## Cu (Fm-3m), B-P pair (interstitial B and P on Cu's site), 108-site supercell, 1.86 Å apart, sharing no host neighbours, B beside 5 Cu
r²SCAN results
relaxation volume change ΔV_rel on pairing: 0.5 Å^3
maximum displacement d_max of the host atoms: 0.16 angstrom
partial charge on boron from Bader analysis: 0.09 e
closest B-Cu contact: 2.01 angstrom
partial charge on phosphorus from Bader analysis: -0.73 e
closest P-Cu contact: 2.26 angstrom

## Al (Fm-3m), interstitial O paired with Co substituting for Al, 108-site cell, 2.10 Å separation, no common host neighbours, O with 3 Al neighbours
r²SCAN results
relaxation volume change ΔV_rel on pairing: 3.4 Å^3
maximum displacement d_max of the host atoms: 0.10 angstrom
partial charge on cobalt from Bader analysis: -1.55 e
closest Co-Al contact: 2.49 angstrom
Co off-site displacement: 0.37 angstrom
partial charge on oxygen from Bader analysis: -1.73 e